First-principles data

We ran r2SCAN meta-GGA on the point defect Nb_{Si} in copper metasilicate [Pmma] (1/8 substitution) (remark: not the ground state) and found that its total spin magnetic moment of the cell is 7 μ_B and its highest spin magnetic moment among all atomic sites is 0.683 μ_B.
We ran r2SCAN meta-GGA on an AlPd₅Mg₂(100) slab [Pbam] (film 13.5 angstroms in thickness) and found that its specific surface energy is 1.63 J/m^2.
We ran r²SCAN+D3(BJ) on TiZrHfTe₆ [Cm] and found that its a is 15.02 angstrom, its b-axis length is 3.907 angstrom, its c is 9.516 angstrom, its density is 6.765 g/cm^3, its mean nearest-neighbour (NN) spacing is 2.827 angstrom and its lattice parameter β (conventional cell) is 107.8 degrees.
We ran mBEEF on a Zr₃Y(0001) slab [P6₃/mmc] (film 10.4 angstroms in thickness) (remark: doubtful: it includes the strain energy of another functional's geometry) and found that its specific surface energy is 1.38 J/m^2.
We ran HSE06 hybrid DFT on KDP-type H₆AsNO₄ and found that its theoretical largest energy gap near the Fermi level is 6.332 eV and its theoretical energy of the lowest unoccupied state relative to the highest occupied state is 6.332 eV.
When a PtFeHf₂Sb₂(110) slab [I4̄2d] (film 8.8 angstroms in thickness) is calculated with LDA+U (remark: doubtful: it includes the strain energy of another functional's geometry), the specific surface energy is 1.93 J/m^2.
When the point defect v_{Ge}⁰ (next to 5 Ge, 4 Ti and 1 V) in VTi₂Ge₆ [C222] (36-atom simulation cell, with respect to the elemental phases) is calculated with r2SCAN meta-GGA, the E_form is 1.69 eV.
When Nb₁₂Ti₂Ta [I4/m] is calculated with SevenNet-0 (machine-learned potential), the Debye temperature from elastic constants is 126.0 K.
We ran r²SCAN+D3(BJ)+SOC on an In₃Rh₇(100) slab [C2/m] (film 13.7 angstroms in thickness) (remark: doubtful: it includes the strain energy of another functional's geometry) and found that its specific surface energy is 2.01 J/m^2.
We ran HSE06 hybrid DFT on Hf3N [R-3c] and found that its DOS near EF (about ±0.4 eV) is 0.478 states/eV per atom.
When Zn₈Hg₂S₂Te₅Se₃ [C2] is calculated with DFT (PBEsol), the CBM effective mass is 0.06 m0.
When Al₂Li₂SeS₃ [C2] is calculated with DFT (PBEsol), the CBM effective mass is 0.42 m0.
We ran r2SCAN meta-GGA on a (112̄0)-oriented slab of CuYP (film thickness ~8 Å, plane indexed on the ordered lattice, Co replacing the outermost Cu atoms) and found that its DOS near EF (about ±0.2 eV) is 0.351 states/eV per atom, its spin polarisation in the vicinity of the Fermi level is -43.21 % and its highest spin magnetic moment among all atomic sites is 1.534 μ_B.
We ran HSE06 hybrid DFT on the point defect Ca_{Pt} (site 3 of 3) in platinum monosulfide [P4₂/m] (Ca doping level: 3.12%) and found that its a is 6.459 angstrom, its c is 6.637 angstrom, its doped-site bond distance d_avg, averaged over the 4 nearest neighbours is 2.637 angstrom and its relative change in volume per atom is 1.448 %.
When WTa₃Ca₃N₇Cl [R3m] (distant dopant pair) is calculated with DFT-LDA, the DOS near EF (about ±0.4 eV) is 0.290 states/eV per atom.
When the point defect Sb_{Se} (site 1 of 6) in a sheet of Mo₄WS₄Se₆ (1/12 substitution) is calculated with MS1 (remark: doubtful: it includes the strain energy of another functional's geometry), the substitution energy E_sub is 2.00 eV.